IrZr6Sb2 (P-62m), +2.4% biaxial strain in the (0001) plane; r2SCAN meta-GGA; density of states within about 0.2 eV of the Fermi level: 0.599 states/eV per atom; energy relative to the unstrained cell: 17.34 meV/atom; mean in-plane stress, positive in tension: 5.368 GPa
anatase titania, -1.5% uniaxial strain along [100]; revM06; theoretical smallest direct gap: 6.178 eV; median energy of the optical transitions: 9.993 eV; vs experiment: unstrained TiO2 (anatase, I41/amd): smallest direct gap = 3.5 eV
Ba3GeTe4 (P4/mmm); GGA-PBEsol (remark: doubtful: two programs disagree under PBEsol); extinction coefficient at 193 nm: 1.990
GaFe3C2 (P63/mmc); GAM; formation energy: 0.59 eV per atom
Cu2EuSi2 (I4/mmm), at 16 GPa; v2-sregTM; theoretical band gap: 0.00 eV
NiPtFeMn (Imm2); r2SCAN meta-GGA (remark: doubtful: it relaxed to a cell whose proportions differ from the given one's by over 8%); transverse speed of sound in a polycrystal: 2.326 km/s; elastic Debye temperature: 329.5 K
RuRh4 (R-3m), on the lattice of Rh4Ni; r2SCAN meta-GGA; theoretical band gap: 0.00 eV
Al6Cu3Ru (P3m1); LAK (remark: doubtful: the cell isn't fully relaxed); formation energy: -0.33 eV per atom